DFT results

crystal	system	theory	remark	initial-state O 1s binding-energy shift (relative to its element's mean in the defect-free film) [eV]	initial-state O 1s binding-energy shift (relative to the same atom without the defect) [eV]
low-density a-InGaZnO4 (ρ = 4.75 g/cm³)	O atom (bonded to 3 In; to 3 In and 1 Zn without the defect; 2.48 Å from the defect) at an O vacancy (charge +2; the missing O was bonded to 2 In and 1 Zn; nearest metals In at 2.2 Å, Zn at 2.3 Å, In at 2.4 Å, Ga at 3.2 Å and In at 3.5 Å)	r²SCAN	not checked against measurements; a learned potential made the glass; includes a lasting rearrangement of the glass; without the cell's charged background, about 0.2 eV higher per unit of positive charge; with the core hole its sign may differ	0.62	0.52